Computed values

[HSE06] monoclinic HfO2 (P21/c), Ti on Hf's site next to interstitial O, charge -1, spin 1/2, about C1 symmetry, nucleus: O with 3 Hf at 2.04 to 2.15 Å, 2.53 Å from the atom with the most spin (remark: this charge is never the stable one): principal component of A(¹⁷O) with the smallest absolute value = -1.89 MHz, oxygen-17 hyperfine interaction tensor eigenvalue with the middle absolute value = -1.95 MHz, largest-magnitude principal value of the ¹⁷O hyperfine tensor = -19.1 MHz, core spin-polarisation contribution to A_iso(¹⁷O) = 4.55 MHz